RPBE//rev-vdW-DF2 predicts that the reaction Ru(dmpd)2(g) + 3/2 CH3OH(g) → Ru(s) + 7 C2H4(g) + 3/2 CO(g) (dmpd: 2,4-dimethylpentadienyl) (remark: this method missed its lab check, putting depositions too far uphill) has a ΔEel for the reaction of 2.89 eV, a reaction free energy at 200 °C with each gas at 1 bar of -2.45 eV, a reaction free energy at 300 °C with each gas at 1 bar of -3.44 eV and a reaction free energy at 400 °C with each gas at 1 bar of -4.43 eV.
RPBE//rev-vdW-DF2 gives the reaction 2/3 AlH3(N(CH3)3)(g) + 1/2 [NiCl2]2(g) → Ni(s) + 2/3 AlCl3(g) + 2/3 N(CH3)3(g) + H2(g) (remark: this method missed its lab check, putting depositions too far uphill) a ΔEel for the reaction of -2.69 eV, a reaction free energy at 200 °C with each gas at 1 bar of -3.25 eV, a reaction free energy at 300 °C with each gas at 1 bar of -3.36 eV and a reaction free energy at 400 °C with each gas at 1 bar of -3.47 eV.